Calculated properties

Al₅InN₄As₂ [R3], under biaxial strain of +2.4% in the (0001) plane | GW (G0W0 from r2SCAN) | computed band gap 2.02 eV
PdCa₃Ba [Pm3̄m] | LAK (remark: doubtful: it includes the strain energy of another functional's geometry) | formation energy -0.29 eV per atom